DFT results

Crystal & System & Method & Remark & Result \\
\hline
gas-phase reaction NbCl5 + H2 → NbHCl4 + HCl & - & PBE0-D3(BJ) & not checked against measurements & reaction enthalpy at 298 K 92.7 kJ/mol; entropy of reaction, ΔS_rxn (T = 298 K, P = 1 bar) 38 J/(mol K) \\
gas-phase reaction SiMe2(NMe2)2 + HF → SiMe2F(NMe2) + HNMe2 & - & PBE0-D3(BJ) & not checked against measurements & reaction enthalpy at 298 K -87.6 kJ/mol; entropy of reaction, ΔS_rxn (T = 298 K, P = 1 bar) 34 J/(mol K) \\
the gas-phase reaction Rh(MeCp)(chd) → Rh(chd) + MeCp & chd: 1,3-cyclohexadiene & ωB97M(2)//PBE0-D3(BJ) & not checked against measurements; far from the other functionals; a structure keeps a stray imaginary mode & reaction enthalpy at 298 K 486.3 kJ/mol \\
the gas-phase oxidative addition PtCl2(CO) + N2H4 → Pt(NH2)2Cl2(CO) & - & CCSD(T)//ωB97X-D3(BJ) & the same calculation in ωB97M-V missed its lab check on transition metals' reaction enthalpies & enthalpy of reaction at 298 K -51.8 kJ/mol \\
gas-phase reaction ScBr3 + H2O → ScBr2(OH) + HBr & - & PBE0-D3(BJ) & not checked against measurements & reaction enthalpy at 298 K 30.1 kJ/mol; entropy of reaction, ΔS_rxn (T = 298 K, P = 1 bar) 14 J/(mol K) \\
the gas-phase reaction MoO2Br2 + cyclo[NHSiH2NHSiH2] → MoO(cyclo[NSiH2NHSiH2])(OH)Br2 & second reactant: a molecular model of a silazane ring of two Si; surface modeled: silicon nitride & PBE0-D3(BJ)//ωB97X-D3(BJ) & not checked against measurements; a structure keeps a stray imaginary mode & enthalpy of reaction at 298 K -10.4 kJ/mol \\
gas-phase oxidative addition Ir(EtCp) + HI → IrH(EtCp)I & - & ωB97M-V//ωB97X-D3(BJ) & this method missed its lab check on transition metals' reaction enthalpies; strong spin-orbit coupling is left out & enthalpy of reaction at 298 K -377.4 kJ/mol; ΔG of reaction at 100 °C and 1 bar -314.3 kJ/mol; ΔG of reaction at 200 °C and 1 bar -296.8 kJ/mol; ΔG of reaction at 300 °C and 1 bar -279.3 kJ/mol; ΔG of reaction at 400 °C and 1 bar -261.8 kJ/mol \\
gas-phase reaction IrF5 + SiH4 → IrHF4 + SiH3F & - & CCSD(T)//PBE0-D3(BJ) & not checked against measurements; spin-orbit coupling is treated only roughly; a ground state's spin is unsure & reaction enthalpy at 298 K -291.2 kJ/mol \\
gas-phase reaction Al(C2H5)F2 → Al(C2H5)F + F & - & ωB97M-V//PBE0-D3(BJ) & not checked against measurements & reaction enthalpy at 298 K 660.1 kJ/mol \\
gas-phase reaction WH6 + NH3 → WH5(NH2) + H2 & - & ωB97M-V//PBE0-D3(BJ) & not checked against measurements & reaction enthalpy at 298 K -107.9 kJ/mol; ΔrG (298 K, 1 bar) -102 kJ/mol; ΔrG (500 K, 1 bar) -99 kJ/mol; ΔrG (700 K, 1 bar) -97 kJ/mol \\
the gas-phase ligand exchange MoOF4 + SiH2Cl2 → MoH(O)F3 + SiHCl2F & - & CCSD(T)//ωB97X-D3(BJ) & not checked against measurements & enthalpy of reaction at 298 K -37.7 kJ/mol \\
gas-phase reaction SiH3(NSi2H6) + HF → SiH2F(NSi2H6) + H2 & NSi2H6: disilylamido & CCSD(T)//PBE0-D3(BJ) & - & reaction enthalpy at 298 K -137.8 kJ/mol \\